formula  case  functional  remark  calculated E_g^dir [eV]  lab value
lorandite (AsS2Tl)  based on the r²SCAN-rVV10 crystal structure  B3LYP  it relaxed far from the starting structure  2.84  band gap = 1.8 eV (lorandite)